Computed values

[DFT (PBEsol)] perovskite SrZrO₃ supercell of 8 formula units with 1 Sr removed and 2 H added interstitially, most stable configuration found, stress-free, Pm symmetry, pseudocubic setting (a ≤ b ≤ c) (remark: not checked against measurements; includes local shifts around the defects): mean polar displacement of Zr along a = 0.058 Å, mean polar displacement of Zr along b = 0.000 Å, mean polar displacement of Zr along c = 0.016 Å